r²SCAN gives Ge on Zr's site next to Ta on Zr's site in monoclinic ZrO2 (P21/c) (charge -1) a Bader charge on a single O atom at 1.5 Å from the defect centre of -1.27 e, a Bader charge on a single O atom at 1.6 Å from the defect centre of -1.29 e, a Bader charge on a single O atom at 2.3 Å from the defect centre of -1.30 e, a Bader charge on a single O atom at 2.7 Å from the defect centre of -1.34 e, an avg. Bader charge (2 O sites, 2.8 Å from defect center) of -1.33 e and a Bader charge on a single O atom at 3.0 Å from the defect centre of -1.27 e. r2SCAN on r2SCAN+rVV10 geometries gives an O atom (bonded to Ru, and to P of the surface; one of 2 alike) of intact adsorbed RuO4 on bare InP(110) (coverage 0.68 per nm²) (remark: partly dissociated, with a bond stretched by over 18%; at best metastable, as a reacted form is lower) a ground-state Bader charge of O of -1.31 e, a final-state Bader charge of O, including the core-hole charge of -0.83 e and a core-hole-induced increase in the adsorbate's Bader electron count (overestimates CT) of 0.40. r2SCAN on r2SCAN+rVV10 geometries gives a surface O atom (bonded to In, and to Sn of the adsorbate; accepting an H bond from O; 0.7 Å above the adsorbate-free surface's top heavy atom) beside the adsorbed product of the step O-Sn(NMe2)3* + H2O → O-Sn(NMe2)2(OH)* + HNMe2 (earlier: Sn(NMe2)4 binds at O-H and loses NMe2 as HNMe2) on hydroxylated bixbyite In2O3(111) surface with 3.4 bridging OH groups per nm² (coverage 0.56 per nm²) (remark: the product may have lower forms) a ground-state Bader charge of O of -1.25 e and a final-state Bader charge of O, including the core-hole charge of -0.77 e. r²SCAN predicts that an yttrium atom occupying a lanthanum lattice site in hexagonal lanthanum oxide (P-3m1, No. 164) (charge 0) has an avg. Bader charge (2 O sites, 2.2 Å from defect center) of -1.39 e, an avg. Bader charge (2 O sites, 2.3 Å from defect center) of -1.38 e, an avg. Bader charge (3 O sites, 2.7 Å from defect center) of -1.45 e, an avg. Bader charge (6 La sites, 3.8 Å from defect center) of 2.08 e, a Bader charge on a single O atom at 3.8 Å from the defect centre of -1.36 e and a Bader charge on a single La atom at 3.9 Å from the defect centre of 2.08 e. r²SCAN gives O bound to the Zr vacancy in ZrN (zirconium nitride) (Fm-3m, No. 225) (O next to 3 Zr and 4 N) a q_Bader(O) of -1.14 e and a volume of the O atom's Bader basin of 10.2 Å3. r²SCAN gives a vanadium atom occupying a titanium lattice site in tetragonal strontium titanate (charge +1) a Bader charge on a single O atom at 4.4 Å from the defect centre of -1.29 e. r²SCAN gives C on Al's site next to Ca on Al's site in α-Al2O3 (R-3c) (charge 0) an avg. Bader charge (2 O sites, 2.9 Å from defect center) of -1.65 e, a Bader charge on a single O atom at 3.2 Å from the defect centre of -1.64 e, a Bader charge on a single O atom at 3.4 Å from the defect centre of -1.62 e, an avg. Bader charge (2 O sites, 3.5 Å from defect center) of -1.65 e, a Bader charge on a single Al atom at 3.7 Å from the defect centre of 2.51 e and a Bader charge on a single O atom at 3.7 Å from the defect centre of -1.64 e. r²SCAN gives the hydrogen interstitial next to a magnesium atom occupying a scandium lattice site in cubic scandium oxide (Ia-3, No. 206) (charge 0, on the Sc site with 6 O at 2.08 to 2.16 Å) a Bader charge on a single O atom at 1.4 Å from the defect centre of -1.46 e, a Bader charge on a single O atom at 1.6 Å from the defect centre of -1.43 e, a Bader charge on a single O atom at 2.5 Å from the defect centre of -1.41 e, an avg. Bader charge (2 O sites, 2.6 Å from defect center) of -1.42 e, a Bader charge on a single O atom at 2.8 Å from the defect centre of -1.42 e and an avg. Bader charge (5 Sc sites, 3.2 Å from defect center) of 2.07 e. r²SCAN predicts that an aluminum vacancy next to a hafnium atom occupying an aluminum lattice site in rhombohedral lanthanum aluminate (charge -2) has a Bader charge on a single O atom at 4.0 Å from the defect centre of -1.44 e, an avg. Bader charge (3 Al sites, 4.3 Å from defect center) of 2.51 e and an avg. Bader charge (3 La sites, 4.5 Å from defect center) of 2.13 e. r2SCAN on r2SCAN+rVV10 geometries gives a surface O atom (bonded to 2 Hf, and to Zr of the adsorbate; 0.1 Å above the adsorbate-free surface's top heavy atom) beside the adsorbed product of the step ZrCp(NMe2)3 → Zr(C5H5)(NMe2)2* + NMe2* on bare monoclinic HfO2(-111) (coverage 0.76 per nm²) (remark: the product may have lower forms) a ground-state Bader charge of O of -1.26 e and a final-state Bader charge of O, including the core-hole charge of -0.78 e. r2SCAN on r2SCAN+rVV10 geometries gives an O atom (in CO2; bonded to C) of reacted CO2 (inserted into a surface Si-Si bond) on Si(100)-(2×1) slab with one NH2 at the same end of every dimer in a row and one H at the opposite end (coverage 0.85 per nm²) (remark: other products may be lower) a ground-state Bader charge of O of -1.16 e. r2SCAN on r2SCAN+rVV10 geometries gives a surface O atom (bonded to H and Ta, and to Al of the adsorbate; 2.3 Å below the adsorbate-free surface's top heavy atom) beside the adsorbed product of the step O-H* + O-AlMe2* → (O)2AlMe* + CH4 (earlier: AlMe3 monomer binds at O-H and loses Me as CH4) on am-Ta2O5 with a surface OH concentration of 4.7 per nm² (coverage 0.79 per nm²) (remark: one small patch, and a learned potential made the glass; the surface is metastable, as it has a lower form; the product may have lower forms) a ground-state Bader charge of O of -1.43 e and a final-state Bader charge of O, including the core-hole charge of -0.89 e. r2SCAN on r2SCAN+rVV10 geometries gives an O atom (bonded to C and Ti) of intact adsorbed Ti(OiPr)4 on adsorbate-free Ru (0001) facet (coverage 0.63 per nm²) (remark: a charge-transfer final state, so the main line may lie higher) a final-state Bader charge of O, including the core-hole charge of -0.71 e and a core-hole-induced increase in the adsorbate's Bader electron count (overestimates CT) of 0.71. r²SCAN predicts that the hydrogen interstitial next to a titanium atom occupying a hafnium lattice site in HfZrO4 (HZO) (Pc, No. 7) (polar orthorhombic phase, Hf and Zr in alternate (001) planes, charge +1) has a Bader charge on a single O atom at 3.1 Å from the defect centre of -1.35 e, a Bader charge on a single Zr atom at 3.1 Å from the defect centre of 2.65 e, a Bader charge on a single Hf atom at 3.1 Å from the defect centre of 2.65 e, a Bader charge on a single Hf atom at 3.2 Å from the defect centre of 2.65 e, a Bader charge on a single O atom at 3.3 Å from the defect centre of -1.34 e and an avg. Bader charge (2 O sites, 3.6 Å from defect center) of -1.35 e. r2SCAN on r2SCAN+rVV10 geometries predicts that an O atom (in CH3AlClO3; bonded to H and O; accepting an H bond from O, donating an H bond to O) of the adsorbed product of the step O-AlMeCl* + O3 → O-AlCl(CH2-OOOH)* (earlier: AlMe2Cl monomer binds at O-H and loses Me as CH4) on α-cristobalite SiO2(101) with 4.9 Q³ silanols/nm² (coverage 0.61 per nm²) (remark: the product may have lower forms) has a ground-state Bader charge of O of -0.77 e. r2SCAN on r2SCAN+rVV10 geometries predicts that an O atom (bonded to C; one of 2 alike) of intact adsorbed dicobalt hexacarbonyl tert-butylacetylene on pristine C54 TiSi2(001) (coverage 0.64 per nm²) (remark: the thin slab distorts; the surface is metastable, as it has a lower form; partly dissociated, with a bond stretched by over 18%; a charge-transfer final state, so the main line may lie higher) has a final-state Bader charge of O, including the core-hole charge of -0.72 e and a core-hole-induced increase in the adsorbate's Bader electron count (overestimates CT) of 0.92. r²SCAN predicts that a scandium atom occupying a magnesium lattice site next to a boron atom occupying a magnesium lattice site in MgO (magnesium oxide) (charge +2, atom: O with 1 B at 1.41 Å and 4 Mg at 2.18 to 2.25 Å, 1.4 Å from the defect) has a ground-state Bader charge of O of -1.66 e and an O Bader charge variation ΔQ with respect to the perfect lattice of 0.01 e. r2SCAN on r2SCAN+rVV10 geometries gives a surface O atom (bonded to H and Ti, and to Hf of the adsorbate; 0.5 Å above the adsorbate-free surface's top heavy atom) beside intact adsorbed HfI4 on hydroxylated (001) face of anatase-phase TiO2 bearing 4.7 terminal OH groups per square nanometer (coverage 0.78 per nm²) (remark: the real surface's full reconstruction is left out) a ground-state Bader charge of O of -1.30 e and a final-state Bader charge of O, including the core-hole charge of -0.83 e. r2SCAN on r2SCAN+rVV10 geometries gives an O atom (in CO2; bonded to C; accepting an H bond from N) of reacted CO2 (turned into CH2NO2 (with NH2 from the slab, on Al)) on (3NH2 + NH3)/AlN(0001) with one adsorbate on each top-layer Al (coverage 1.00 per nm²) (remark: the slab has an unscreened polarization field; other products may be lower) a ground-state Bader charge of O of -1.25 e, a final-state Bader charge of O, including the core-hole charge of -0.70 e and a core-hole-induced increase in the adsorbate's Bader electron count (overestimates CT) of 0.37. r2SCAN on r2SCAN+rVV10 geometries predicts that a surface O atom (bonded to 4 Zn; 1.6 Å below the adsorbate-free surface's top heavy atom) beside reacted HCl (split into Cl (on Zn) and H (on O)) on fluorinated wurtzite ZnO(10-10), with 11.9 F per nm² (coverage 0.75 per nm²) (remark: the surface is metastable, as it has a lower form; other products may be lower) has a ground-state Bader charge of O of -1.24 e and a final-state Bader charge of O, including the core-hole charge of -0.78 e. r2SCAN on r2SCAN+rVV10 geometries gives a surface O atom (bonded to H and Ga, and to Ga of the adsorbate; 0.3 Å below the adsorbate-free surface's top heavy atom) beside the adsorbed product of the step O-GaEt2* + H2O → O-GaEt(OH)* + C2H6 (earlier: GaEt3 binds at O-H and loses Et as C2H6) on hydroxylated β-Ga2O3(010) at a terminal OH coverage of 5.8 nm⁻² and a bridging OH coverage of 5.8 nm⁻² (coverage 0.73 per nm²) (remark: the product may have lower forms) a ground-state Bader charge of O of -1.30 e and a final-state Bader charge of O, including the core-hole charge of -0.80 e. r²SCAN predicts that an oxygen vacancy next to a lanthanum atom occupying a zirconium lattice site in zircon (ZrSiO4) (charge +1) has an avg. Bader charge (4 O sites, 3.3 Å from defect center) of -1.49 e, a Bader charge on a single Si atom at 3.4 Å from the defect centre of 3.16 e, a Bader charge on a single O atom at 3.5 Å from the defect centre of -1.53 e, a Bader charge on a single O atom at 4.9 Å from the defect centre of -1.47 e, a Bader charge on a single O atom at 5.1 Å from the defect centre of -1.61 e and a Bader charge on a single Si atom at 6.2 Å from the defect centre of 3.19 e. r2SCAN on r2SCAN+rVV10 geometries predicts that a surface O atom (bonded to H and Ge, and to Hf of the adsorbate; 0.1 Å above the adsorbate-free surface's top heavy atom) beside reacted HfCl4 (split into Cl3HHfO (with OH from the slab, on O) and Cl (on Ge)) on Ge(100)-(2×1) slab with one OH at the same end of every dimer in a row and one H at the opposite end (coverage 0.78 per nm²) (remark: other products may be lower) has a ground-state Bader charge of O of -1.32 e and a final-state Bader charge of O, including the core-hole charge of -0.86 e. r²SCAN predicts that an O atom (bonded to 1 Ti at 1.92 Å and 2 Zr at 2.02 to 2.27 Å; 2.8 Å from the defect's centre; 2.1 Å into the monoclinic ZrO2(010) from the electrode's outer plane) at C on N's site (in the electrode's outer plane) in a stack of TiN(001)/monoclinic ZrO2(010)/TiN(001) capacitor with excess oxygen (5.5 atoms/nm²) (remark: one small model of the interface) has a ground-state Bader charge of O of -1.23 e and an occupancy gain of the atom carrying the core hole (states within about ±1 eV of EF) of 0.00.